Simulation summary

According to r2SCAN+D3(BJ)-ATM, the (110) face of Nb5IrRh4 (P4/mmm) (8.0 Å slab) (remark: doubtful: it includes the strain energy of another functional's geometry) has a specific surface energy of 2.96 J m⁻². At the r2SCAN+SOC level, the (11-20) surface of InAl2P2Sb (P3m1) (4.1 Å film) shows a specific surface energy of 0.45 J m⁻². At the LDA level, the (001) face of CrSbS3 (chromium antimony trisulfide) (Pnma) (6.3 Å slab) (remark: doubtful: it includes the strain energy of another functional's geometry) shows a specific surface energy of 0.31 J m⁻². At the HSE06 level, the (11-20) face of La2RhSe (R-3m) (8.2 Å slab) (remark: doubtful: it includes the strain energy of another functional's geometry) shows a specific surface energy of 0.91 J m⁻². According to HSE06, the (110) face of TiRuPtAl (P4mm) (8.9 Å slab) (remark: doubtful: it includes the strain energy of another functional's geometry) has a specific surface energy of 1.74 J m⁻². At the HSE06 level, the (110) face of TiMo3 (Fm-3m) (6.6 Å slab) (remark: doubtful: it includes the strain energy of another functional's geometry) shows a specific surface energy of 2.96 J m⁻². At the vdW-DF3-opt1 level, the (100) face of SrCaHgP2 (Cmc21) (8.5 Å slab) (remark: doubtful: it includes the strain energy of another functional's geometry) shows a specific surface energy of 1.06 J m⁻². According to MACE-MPA-0 (machine-learned potential), the (110) surface of RuCuAl3 (I4mm) (4.4 Å film) has a specific surface energy of 1.30 J m⁻². At the HSE06 level, the (11-20) face of Sc2AsTe (P63/mmc) (3.9 Å slab) (remark: doubtful: it includes the strain energy of another functional's geometry) shows a specific surface energy of 0.78 J m⁻². At the GGA-PBEsol level, the (11-20) face of SrLaZn2Si2 (P-3m1) (4.2 Å slab) shows a specific surface energy of 1.20 J m⁻². At the EAM (force field) level, the (010) surface of Pd5Au4Ag2 (P-1) (4.8 Å film) shows a specific surface energy of 1.39 J m⁻². At the LDA level, the (001) surface of MgRhIn2 (Cmcm) (16.8 Å film) (remark: doubtful: it includes the strain energy of another functional's geometry) shows a specific surface energy of 1.25 J m⁻². According to GGA-PBEsol, the (11-20) face of Cd2Zn3S2Te3 (R3m) (4.2 Å slab) has a specific surface energy of 0.22 J m⁻². At the MS-PBEl level, the (111) face of L12 TiRh3 (13.2 Å slab) (remark: doubtful: it includes the strain energy of another functional's geometry) shows a specific surface energy of 2.37 J m⁻². At the MACE-MPA-0 (machine-learned potential) level, the (100) face of Mn5Fe (Cmmm) (10.5 Å slab) shows a specific surface energy of 2.64 J m⁻². According to WC, the (0001) surface of Ti2Pd2Sn (R-3m) (4.7 Å film) (remark: doubtful: it includes the strain energy of another functional's geometry) has a specific surface energy of 1.72 J m⁻². At the LDA level, the (100) face of Sc2ZrO (Cmmm) (9.5 Å slab) (remark: doubtful: it includes the strain energy of another functional's geometry) shows a specific surface energy of 1.47 J m⁻². At the AM05 level, the (100) face of TiRuAgAl (I-4m2) (3.7 Å slab) (remark: doubtful: it includes the strain energy of another functional's geometry) shows a specific surface energy of 1.73 J m⁻². According to r²SCAN, the (100) face of Zr2Sn (Pnma) (11.8 Å slab) has a specific surface energy of 1.68 J m⁻². According to PET-OMat-S (machine-learned potential), the (100) face of Mg2ScCu (I4/mmm) (8.9 Å slab) has a specific surface energy of 0.98 J m⁻². According to TM, the (0001) face of YHg3 (P63/mmc) (9.7 Å slab) (remark: doubtful: it includes the strain energy of another functional's geometry) has a specific surface energy of 0.99 J m⁻². At the GGA-PBEsol level, the (111) face of Na2PdH6 (Fm-3m) (12.5 Å slab) shows a specific surface energy of 0.19 J m⁻². According to GGA-PBEsol, the (101) surface of FeIn2S4 (I-42m) (14.8 Å film) has a specific surface energy of 0.52 J m⁻². According to LDA, the (010) face of Sc2CoSiGe (C2/m) (7.8 Å slab) (remark: doubtful: it includes the strain energy of another functional's geometry) has a specific surface energy of 2.24 J m⁻².